Simulation summary

formula & space group & system & theory & calculated E$_g$ (direct) [eV] & harmonic mean of the directional hole effective masses [mₑ] \\
\hline
As$_2$S$_2$Se & P2$_1$/c & two-dimensional (2D) nanosheet, 1 layer thick & HSE06+D3 & 2.999 & 1.220 \\